compound  case  method  remark  mean ICOHP of the intact back bonds to Ge before the modification (surface Ge bonded to 1 Cl of the added atoms) [eV]  mean ICOHP of the intact back bonds to Ge after the modification (surface Ge bonded to 1 Cl of the added atoms) [eV]
Ge(100)-(2×1):H (one H on each dimer atom) after adsorbing 4.7 HCl per nm²  1.28 nm² slab cell  r2SCAN+rVV10  a rebuilt layer, which a real surface needn't reach; from a provisional projection  -5.11  -5.13